[optB88-vdW//rev-vdW-DF2] reaction H2* + I* → HI* + H* on Al-terminated θ-CuAl2(001) (remark: not checked against measurements): surface reaction energy ΔE, each adsorbate in its own cell = 1.31 eV
[transition-state theory on HSE06-D3(BJ)//r2SCAN+rVV10] a-SiO2 (4.1 OH/nm²), reaction O-H* + CoCp2 → O-Co(C5H5)* + CpH (CoCp2 = bis(cyclopentadienyl)cobalt) at a full inhibitor layer of bis(dimethylamino)dimethylsilane (bound by SiMe2(NMe2)2 + H* → SiC4H12N* + C2H7N; 2.1 per nm²), 1.45 nm² supercell, gas pressure 10 Pa (remark: not checked against measurements; its electronic state is in doubt; one patch of a glass that a learned potential made; the slab has a lower form; with estimated vibrations): log10 of net reaction events per site per second at 150 °C, disregarding competing reactions = -24.2, log10 of net reaction events per site per second at 250 °C, disregarding competing reactions = -19.8, log10 of net reaction events per site per second at 350 °C, disregarding competing reactions = -16.7
[DD-PBE0 on HSE06 geometries] sinoite (N2OSi2), V_{O}–V_{Si}, charge -1, spin 1/2, about C1 symmetry, nucleus: N with 2 Si at 1.63 Å, 3.05 Å from the atom with the most spin (remark: the sign means little, as η is near 1): ¹⁴N nuclear quadrupole coupling constant = 0.92 MHz
[r2SCAN+rVV10] CH4 adsorbed on a free monolayer of MoS2, coverage 0.72 per nm², intact: E_def(surface) = 0.00 eV, E(adsorbate in adsorbed geometry) − E(relaxed free adsorbate) = 0.00 eV, interaction energy of the deformed adsorbate and surface = -0.12 eV, change in nonlocal dispersion energy on adsorption = -0.09 eV, ΔZPE of adsorption = 0.02 eV, highest harmonic wavenumber of the adsorbate = 3145 cm⁻¹
[HSE06-D3//r2SCAN+rVV10] AlCl3 adsorbed on bare MgO(100), coverage 0.71 per nm², intact (remark: not checked against measurements; counts from the monomer, though the vapour can be largely dimers): adsorption energy (negative if bound) = -3.26 eV
[HSE06 on r2SCAN geometries] In-Ga-O in the amorphous phase (In:Ga at. ratio 1:1), In atom (bonded to 6 O; 3.99 Å from the defect) at interstitial H (charge -1; as H on metal; nearest metals Ga at 1.6 Å, Ga at 2.5 Å, Ga at 2.5 Å, In at 2.9 Å and Ga at 3.2 Å) (remark: such values missed their lab check, which had only other elements; a learned potential made the glass; usually not the lowest form at this charge): ¹¹⁵In quadrupole coupling C_Q (eQV_zz/h) = 221 MHz
[RPBE on rescaled r2SCAN geometries] NTa in P-6m2, fluorine trapped by the tantalum vacancy, F uptake from HF with H2 evolution, at a site bordered by 2 Ta and 4 N, counting the cost of creating the vacancy by moving one Ta to its elemental phase (remark: not checked against measurements): E_sol (no ZPE) = 3.86 eV, ZPE-corrected solution energy (ZPE from r2SCAN) = 3.84 eV
[HISS] an O vacancy near the interface of Al2O3 on GaN(0001), 3.2 Å into the amorphous Al2O3 from interface 2, the N face, (000-1), of GaN against Al2O3, at a site bonded to 3 Al (remark: one site in one model; includes a wider rearrangement of the stack; not converged with the cell's size; a lower structure may be missing; the same calculation in HSE06 missed its lab check): U_eff (q = +1) = 0.41 eV
[r2SCAN with a full core hole] amorphous In-Ga-Zn-O (In:Ga:Zn = 5:1:3), O atom (neighbours Zn at 1.89 Å (which has 3 O), In at 2.18 Å (5 O), In at 2.27 Å (5 O), In at 2.27 Å (5 O); 2.61 Å from the defect) at an O vacancy (charge +2; the missing O was bonded to 2 In and 2 Zn; nearest metals Zn at 2.3 Å, In at 2.6 Å, Zn at 2.8 Å, In at 2.8 Å and Ga at 3.1 Å), 1 eV smearing, energy calibration from the experimental ZnO peak position (remark: such values missed their lab check; a learned potential made the glass; includes a lasting rearrangement of the glass): O K-edge XANES onset energy at σ = 0.25 Mb = 531.99 eV, center of gravity of the O K-edge absorption from 528 to 548 eV = 538.12 eV, energy of the absorption maximum in the single-peaked O K-edge spectrum = 533.3 eV
[r2SCAN molecular dynamics] Si0.5Ge0.5(100)(2×1) with one H at each end of every dimer, after taking up 3.3 × 10¹⁴ HCl/cm², recoil ejection of GeH2 from the surface, recoil: 5.147 eV to whole GeH2, direction: outward normal, Ge-Ge bonds to surface: 2, depth of group's Ge below highest atom: 3.37 Å, cell: 1.22 nm², temperature: 0 K, one trajectory: spin magnetic moment within the atom-centered spheres of the GeH2 at 249.87 fs into the trajectory = 0.00 Bohr magnetons, spin magnetic moment within the atom-centered spheres of the GeH2 at 304.87 fs into the trajectory = 0.00 Bohr magnetons, spin magnetic moment within the atom-centered spheres of the GeH2 at 355.47 fs into the trajectory = 0.00 Bohr magnetons, spin magnetic moment within the atom-centered spheres of the GeH2 at 406.07 fs into the trajectory = 0.00 Bohr magnetons
[r2SCAN on r2SCAN+rVV10 geometries] adsorbate-free Mo (110) facet, surface Mo atom (bonded to 10 Mo, and to F and C of the adsorbate; level with the adsorbate-free surface's top heavy atom) beside intact adsorbed hexafluorobutadiene, adsorbed at an areal density of 0.89/nm² (remark: at best metastable, as a reacted form is lower): Bader atomic charge q(Mo) in the electronic ground state = 0.20 e, Q_Bader of Mo (final state, incl. core-hole charge) = -0.23 e
[r2SCAN meta-GGA] wurtzite GaN alloyed with Sr and Ge at 25% and 25% of the cation sites, respectively, 0 GPa, Ga24Sr12Ge12N48 quasirandom supercell, single configuration, one polar domain (remark: not checked against measurements; the gap is narrow, which makes responses unsure): e33 = 0.77 C m⁻², e31 = -0.10 C m⁻², e15 = -0.10 C m⁻², thin-film piezoelectric stress constant e31,f (clamped) = -0.38 C m⁻²
[HSE06 hybrid DFT] zinc-blende GaAs in F-43m, interstitial Ni, net spin 1 μB at charge +1 and 0 μB at charge 0, in a metastable form at charge 0: ΔQ (+1/0) = 10.82 amu^½ Å, ΔR_max between charge states +1 and 0 = 1.36 angstrom
[PBEsol ΔSCF on r2SCAN+rVV10 geometries] Ru(0001) slab with an ordered (2×2) overlayer of O adatoms in threefold hcp positions (¼ monolayer), surface Ru atom (bonded to H, O and 9 Ru; 1.1 Å below the adsorbate-free surface's top heavy atom; one of 2 alike) beside the adsorbed product of the step N2H4 → NHNH2* + H* (N2H4 dissociates at a bond to H), adsorbed at an areal density of 0.99/nm² (remark: the product may have lower forms): binding energy Eb of the ruthenium 3d5/2 level with respect to the Fermi energy after calibration to one experimental line = 280.05 eV, Ru 3d5/2 chemical shift referenced to the substrate's own Ru 3d5/2 line = 0.06 eV
[ωB97M-V/SMD//B3LYP-D4] aqueous cleavage of the Si-O bond of SiH-O at a corner of the cage Si4O6, whose other corners bear H (a cluster model of hydrogen silsesquioxane) by OH⁻, associative pathway, 3 additional explicit waters, etchant concentration 1 mol/L (remark: this method missed its lab check): electronic energy of the entrance-channel complex relative to the separated-reactant asymptote = -22.4 kJ mol⁻¹, Eel(INT1, adduct) − Eel(separated reactants) = -37.9 kJ mol⁻¹, Eel(TS2, 2 H transfers) − Eel(separated reactants) = -36.7 kJ mol⁻¹, electronic energy of the second intermediate (adduct) relative to the isolated reactants = -108.6 kJ mol⁻¹, E_elec(TS3, Si–O cleavage) − ΣE_elec(isolated reactants) = -100.7 kJ mol⁻¹, Eel(product complex) − Eel(separated reactants) = -159.6 kJ mol⁻¹
[HSE06 on r2SCAN+rVV10 geometries] cerium-doped HfO2, antipolar orthorhombic phase (Pbca), dopant concentration 6.25% of cation sites, lattice-matched to the polar phase's (111) plane under +3% biaxial strain, own minimum-energy orientation, cation disorder from a single Hf30Ce2O64 SQS (remark: not checked against measurements): ΔE_HOMO relative to the polar Pca2_1 film, aligned at the anions = -0.03 eV, ΔE_CBM vs polar Pca21 film (anion alignment) = -0.09 eV